First-principles data

formula  space group  system  theory  remark  result
(001) tetragonal Ti₂Ge surface  P4/nmm  d_slab = 14.2 Å  optB88-vdW  -  work function 3.9 eV
trigonal V₂WMoTe₈  P3m1  -  rVV10  doubtful: the moment doesn't fit the electron count, so bands are partly filled on this k-mesh  largest spin moment on one atom 1.039 μB
(010) monoclinic GaAl₄As₂Sb₃ surface  Cm  d_slab = 8.4 Å  DFT-r2SCAN  -  electron affinity 4.0 eV
monoclinic InGaN₂  Cm  germanium on the indium site (site 2 of 4), 1-in-8 replacement  DFT-PBEsol  -  substitution energy 0.2 eV
monoclinic H₄MnO₂Cl₂  C2/m  neutral interstitial copper atom, 36 atoms per supercell  DFT (LDA)  not the ground state  net spin moment of the cell 19 μB; largest spin moment on one atom 4.612 μB
(10-10) trigonal Sr₂MgS₃ surface  P-3m1  d_slab = 14.0 Å  TASK  -  ionization energy 4.4 eV
CoGaGe  P4/nmm  -  SevenNet-0 (machine-learned potential)  -  shear modulus (Hill average) 33.31 GPa; Young's modulus (Hill average) 91.69 GPa; elastic constant C11 147.8 GPa; elastic constant C12 89.36 GPa; elastic constant C13 109.5 GPa; elastic constant C33 246.4 GPa
thortveitite-type Ca2As2O7  C2/m  H substituting for O (site 1 of 3), 1 in 21  DFT-PBEsol  doubtful: the cell's symmetry or starting geometry may have kept it from a lower structure  computed widest gap near the Fermi level 1.529 eV; computed gap between filled and empty levels 0.103 eV
orthorhombic CdZnSn₂Sb₄  Ama2  -  DFT-PBEsol  -  formation energy 0.0 eV/atom
monoclinic Rb₄RhO₄  C2/m  -  DFT-PBEsol  -  volume 21 Å³/atom
tetragonal CsK₃V₄N₈  P-4m2  -  WC  doubtful  hole mass (harmonic mean over directions) 0.253 m_e
(100) orthorhombic RbAu₂AsS₄ surface  I222  d_slab = 9.3 Å  DFT-r2SCAN  -  ionization energy 5.5 eV
tetragonal YBiSe  P4/nmm  sulfur on the selenium site, with 12.5% sulfur  DFT-HSE06  doubtful: the k-mesh, or the interpolation on it, may be too coarse  density of states within about 0.4 eV of the Fermi level 0.070 states/eV per atom
Cr2ZrS4  -  (001) film, about 11 Å thick (on the ordered crystal's own axes), with O for the outermost S  DFT-PBEsol  -  density of states within about 0.2 eV of the Fermi level 0.356 states/eV per atom; spin polarisation near the Fermi level 0.34 %; largest spin moment on one atom 2.466 μB
tetragonal BeAg₂SiTe₄  I-4  -  LAK  -  onset of strong absorption (10 per μm) 2.032 eV; reflectance at 589 nm 35.64 %; refractive index at 589 nm 3.814; extinction coefficient at 589 nm 0.727; refractive index at 193 nm 1.655; extinction coefficient at 193 nm 2.035
CsCuC2  P42/mmc  -  N12-SX  -  computed widest gap near the Fermi level 2.733 eV; computed gap between filled and empty levels 2.733 eV
monoclinic Cu₂HgPbS₃Se  Cm  -  N12  -  density of states within about 0.4 eV of the Fermi level 0.378 states/eV per atom
wurtzite InAs  P63mc  Ag substituting for In, 1 in 18  DFT-r2SCAN  -  computed gap between filled and empty levels 0.000 eV
Ta2PdS6  C2/m  N substituting for S (site 2 of 3), 1 in 18  rVV10  -  substitution energy 2.0 eV
monoclinic TaW₃S₅Se₃  Cm  neutral sulfur-site vacancy (site 5 of 5), 24 atoms per supercell  MS-PBEl  -  density of states within about 0.4 eV of the Fermi level 0.339 states/eV per atom
NaO3Cl  P213  Mg substituting for Na, 1 in 8  DFT-PBEsol  -  net spin moment of the cell 1 μB; largest spin moment on one atom 0.077 μB
V3Au2  I4/mmm  (110) surface, 4.3 Å film  DFT-PBEsol  -  work function 4.7 eV
(11-20) rhombohedral Pb₄GeTe₅ surface  R-3m  d_slab = 6.7 Å  DFT-r2SCAN  doubtful: the gap is so narrow that the bands may be crossed or inverted  computed smallest direct gap 0.105 eV
Y4AgZn  P4/mmm  (101) surface, 10.2 Å film  LDA (VWN)  doubtful: it includes the strain energy of another functional's geometry  surface energy 1.4 J/m2